{"compound": "ZnCuCl₄", "space_group": "P-4m2, tetragonal", "system": "neutral missing Zn atom, supercell of 24 atoms", "method": "PBE+D3(BJ)", "avg. 1NN radial relaxation around the defect (+ outward, − inward) [angstrom]": -0.212, "maximum host-atom displacement Δr_max [angstrom]": 0.417}
{"compound": "AlB₂P₃", "space_group": "P3m1, trigonal", "system": "(11-20) slab, 3.4 Å thick film", "method": "GGA-PBE", "surface energy per unit area [J m-2]": 0.62}
{"compound": "AlScSb₂", "space_group": "R3m, rhombohedral", "system": "neutral missing Al atom, 28-atom host supercell, chemical potentials taken from the elemental phases", "method": "GGA-PBE", "formation enthalpy [eV]": 2.75}
{"compound": "Si3Ge5", "space_group": "P-43m", "method": "r²SCAN", "V/N [Å3/atom]": 21.7}
{"compound": "monoclinic InGaO3", "space_group": "C2/m", "system": "(100) surface, 19.0 Å film", "expt.": "bulk InGaO3 (β-Ga2O3 type, C2/m): band gap 3.3 eV (approximate)", "method": "HSE06@PBE", "remark": "doubtful: differences from other cells or methods may come from unequal k-meshes, smearings or other settings", "calculated band-gap energy [eV]": 3.35}
{"compound": "tetragonal WMgSr₂O₆", "system": "(100) slab, 8.4 Å thick film", "method": "SevenNet-0 (machine-learned potential)", "surface energy per unit area [J m-2]": 1.22}
{"compound": "alpha-quartz GeO₂", "space_group": "P3₂21, trigonal", "system": "(0001) slab, 7.6 Å thick film", "method": "GGA-PBEsol", "electron affinity [eV]": 5.45}
{"compound": "O3-CrKS₂", "system": "(11-20) slab, 5.4 Å thick film", "method": "GGA-PBEsol", "magnetization M [μB/atom]": 0.54}